Simulation summary

## θ-aluminium oxide, pair made of a magnesium atom occupying an aluminum lattice site and a magnesium atom occupying an aluminum lattice site, global-minimum configuration found for each charge state
HSE06 results
remark: the supercell may bias an open shell's anisotropy; its two charges lie on unlike sites or axes; a charge isn't stable at this strain; not checked against measurements
ε(+1/0) − E_VBM at +2% biaxial (001) strain: 0.762 eV

## gallium mononitride, pair made of a fluorine interstitial defect and a zinc atom occupying a gallium lattice site, global-minimum configuration found for each charge state
HSE06 results
remark: the pair may not be bound; a charge isn't stable at this strain; not checked against measurements
ε(-1/-2) − E_VBM at +2% biaxial (001) strain: 1.269 eV